Computed values

isolated osmium adatom at a B step on Os(0001) by r2SCAN+rVV10 -> nearest-neighbor Os distance at the step foot 2.49 angstrom, Bader net atomic charge at the bottom of the step -0.14 e, Hirshfeld spin moment, absolute value, at the step's foot 0.67 μB